Computed values

Calculations on MnCl2 [Cmc2_1, orthorhombic] with r2SCAN+rVV10 yield a total magnetic moment per atom of 0.00 μB/atom.

With SOGGA, we obtain for rock-salt CoO (under biaxial strain of -0.8% in the (110) plane) (remark: not the ground state) a total magnetic moment per atom of 1.36 μB/atom.

With r²SCAN, we obtain for Sc3CoPt2 [P4/mmm] (at 8 GPa) (remark: doubtful) a total magnetic moment per atom of 0.15 μB/atom.

Calculations on BaCrF6 [R-3m] (spins alternating (0001) planes) with LDA yield a total magnetic moment per atom of 0.00 μB/atom.

Calculations on PdF2-type NiF2 [Pa-3] (spins up-up-down-down) with OFR2 yield a total magnetic moment per atom of 0.00 μB/atom.

With PBEsol, we obtain for UPd5Al2 [I4/mmm, tetragonal] (under biaxial strain of +2.25% in the (110) plane) a total magnetic moment per atom of 0.27 μB/atom.

With rev-vdW-DF2, we obtain for Zn2CrS4 [Fmm2] a total magnetic moment per atom of 0.29 μB/atom.

With LDA, we obtain for CoGa2S4 [P-3m1] a total magnetic moment per atom of 0.14 μB/atom.